First-principles data

Task: estimate the DFT-PBE result for IrCo2 (space group P3m1) (-1% biaxial strain in the (0001) plane).
Answer: density of electronic states g(E) within roughly 0.4 eV on either side of the Fermi level 1.145 states/eV per atom, largest local spin magnetic moment μ_spin 1.704 μB, energy relative to the unstrained structure 4.378 meV/atom and mean in-plane stress σ_∥ (positive = tensile) -5.779 GPa

Task: estimate the EAM (force field) result for Fe3Cu5 (space group P4mm).
Answer: average volume per atom 11.9 Å³/atom